r2SCAN+rVV10 predicts that a full inhibitor layer of N,N-dimethylaniline (bound by PhNMe2 → C8H10N* + ½ H2) on clean W(110) surface (1.48 nm² cell, 2.0 molecules per nm²) has a ⟨d(C–W)⟩ for bonds to the surface of 2.40 angstrom, a ⟨d(N–W)⟩ for bonds to the surface of 2.20 angstrom, an average Bader charge on each molecule's largest adsorbed fragment of -1.87 e and a μ_cell(inhibited) − μ_cell(uninhibited), positive for the positive end outward of 1.83 e Å.